{"compound": "Hg₂CsI₅", "space_group": "I4/mcm, No. 140", "method": "r2SCAN+rVV10", "density-of-states mass of the electrons [mₑ]": 0.43, "electron mass in the lightest direction [mₑ]": 0.19, "electron mass in the heaviest direction [mₑ]": 0.70, "electrons' distance to the next band at their edge [eV]": 0.92, "density-of-states mass of the holes [mₑ]": 5.48, "hole mass in the lightest direction [mₑ]": 1.66}
{"compound": "Hf3ZnN", "space_group": "Cmcm", "method": "r2SCAN+rVV10", "formation energy [eV/atom]": -1.02}
{"compound": "ScTlTe₂", "space_group": "R3̄m, No. 166", "method": "r2SCAN+rVV10", "remark": "without LO-TO splitting", "highest zone-center phonon [cm-1]": 236}
{"compound": "PbAu₄Sb₃", "space_group": "Imm2, No. 44", "method": "r²SCAN", "magnetic moment [μB/atom]": 0.00}
{"compound": "K₂SiSb₂", "space_group": "Ibam, No. 72", "method": "HSE06", "calculated band gap [eV]": 1.13}
{"compound": "HfAgF₅", "space_group": "I4̄, No. 82", "method": "GGA-PBEsol", "volume [Å³/atom]": 19.4}
{"compound": "K3Ta(O2)4", "space_group": "I-42m", "system": "compare: mixture", "method": "PBEsol against the same mixture", "energy in PBEsol above the mixture of its competing phases [meV per atom]": 101}
{"compound": "In4TeSe5", "space_group": "P1", "method": "r2SCAN+rVV10", "formation energy [eV/atom]": -0.62}